Calculations on Hf3 N4 Zr2 in C2/m (+1.2% (001) biaxial strain) with MACE-MPA-0 (machine-learned potential) yield a V/N of 13.4 Å³/atom.